According to HSE06, a neutral vacant antimony site (next to 4 Ga) in ordered In₀.₃₇₅Ga₀.₃₇₅Al₀.₂₅Sb [Cm] (cell size N_atoms = 48) has a calculated gap between filled and empty levels of 0.000 eV.
According to WC, tungsten incorporated on the niobium sublattice in Al2 C1 Nb3 [P4₁32] (substitution level 1/12) has a calculated gap between filled and empty levels of 0.000 eV.
At the LDA level, a neutral N interstitial in WGeAs [C2/m] (36-atom cell) shows a calculated gap between filled and empty levels of 0.000 eV.
At the HSE06 level, neutral antisite hafnium on the vanadium sublattice in Hf1 O4 V1 [P2/c] (cell size N_atoms = 24) shows a calculated gap between filled and empty levels of 2.644 eV, a net spin moment of the cell of 3 μB and a largest spin moment on one atom of 0.987 μB.
At the PBE0 level, lead incorporated on the gallium sublattice in Ag1 Cd2 Ga1 S4 [Pmn2₁] (substitution level 1/4) shows a calculated gap between filled and empty levels of 1.162 eV, a net spin moment of the cell of 1 μB and a largest spin moment on one atom of 0.179 μB.
According to LDA, Ta substituting for Al in Ti4AlN3 [P63/mmc] (25% Ta) has a calculated gap between filled and empty levels of 0.000 eV.
At the HSE06 level, a neutral vacant oxygen site (next to 2 Ti and 1 V) in O4 Ti1 V1 [Pmc2₁] (cell size N_atoms = 24) shows a calculated gap between filled and empty levels of 1.315 eV, a net spin moment of the cell of 4 μB and a largest spin moment on one atom of 1.369 μB.
At the HSE06 level, phosphorus incorporated on the sulfur sublattice in ordered Rb₁.₅K₀.₅S [P4̄m2] (substitution level 1/8) shows a calculated gap between filled and empty levels of 1.354 eV, a net spin moment of the cell of 1 μB and a largest spin moment on one atom of 0.743 μB.
At the B3LYP level, a neutral vacant hydrogen site in Zn-kapellasite (H₆Cu₃ZnO₆Cl₂) (cell size N_atoms = 36) shows a calculated gap between filled and empty levels of 1.506 eV, a net spin moment of the cell of 5 μB and a largest spin moment on one atom of 0.744 μB.
At the GAM level, tetragonal palladium(II) sulfide shows a calculated gap between filled and empty levels of 0.000 eV.
At the rVV10 level, a neutral vacant gallium site in Al1 Ga1 Se3 [R3c] (cell size N_atoms = 30) shows a calculated gap between filled and empty levels of 0.000 eV.
At the DD-PBE0 level, tin incorporated on the germanium sublattice in zinc germanate (Zn₂GeO₄) [I4₁/amd] (substitution level 1/4) shows a calculated gap between filled and empty levels of 3.398 eV.